DFT results

| Crystal | Space group | Case | Method | Frequency below which heat is carried in 100 nm grains (50%) [cm-1] | Frequency below which heat is carried in 100 nm grains (90%) [cm-1] |
|---|---|---|---|---|---|
| CoPdF₆ | R-3, No. 148 | 600 K | r²SCAN+U | 74 | 185 |
| Rb2PtF6 | P-3m1 | at 300 K | r²SCAN | 45 | 200 |
| BaSrZn₂O₂Te₂ | P3m1, No. 156 | 300 K | r²SCAN | 57 | 114 |
| NdGa3(BO3)4 | R32 | at 600 K | r²SCAN | 103 | 294 |
| BaGa2GeSe6 | P1 | at 600 K | r²SCAN+rVV10 | 30 | 114 |
| CoMn₂SiO₄ | Cm, No. 8 | 300 K | r²SCAN+U | 67 | 182 |
| BaCr2(P2O7)2 | P-1 | at 600 K | r²SCAN+U | 97 | 369 |
| KHg2O2I | P6222 | at 300 K | r²SCAN+rVV10 | 63 | 184 |
| NiGe₃P₄ | I-42m, No. 121 | 600 K | r²SCAN | 91 | 151 |
| ScAsO4 | Cmcm | at 300 K | r²SCAN | 107 | 286 |
| 4M-YSeF | - | 300 K | r²SCAN | 52 | 151 |
| monoclinic ferroelectric Sn₂P₂S₆ | - | 300 K | r²SCAN+rVV10 | 27 | 94 |
| AlIrF₆ | R-3, No. 148 | 600 K | r²SCAN | 80 | 264 |
| MnV(PO₄)₂F₂ | P-1, No. 2 | 600 K | r²SCAN+U | 93 | 435 |
| NdCrS₃ | Pnma, No. 62 | 600 K | r²SCAN | 74 | 198 |
| tetragonal Lu₂Ge₂O₇ | - | 300 K | r²SCAN | 62 | 122 |
| Ga(IO₃)₃ | P6₃, No. 173 | 300 K | r²SCAN | 42 | 133 |
| Zn₂GeSiAs₄ | I-42m, No. 121 | 600 K | r²SCAN | 67 | 149 |
| CsEr₆CI₁₂ | R-3, No. 148 | 300 K | r²SCAN+rVV10 | 24 | 66 |
| NaH6TeO6F | R3 | at 300 K | r²SCAN+rVV10 | 57 | 135 |
| BaSn2S5 | Pccn | at 300 K | r²SCAN+rVV10 | 41 | 150 |
| Y₆TeO₁₂ | R-3, No. 148 | 600 K | r²SCAN | 79 | 234 |
| SrBiO₂I | Cmcm, No. 63 | 300 K | r²SCAN | 56 | 340 |
| NiGeF₆ | R-3, No. 148 | 300 K | r²SCAN+U | 80 | 192 |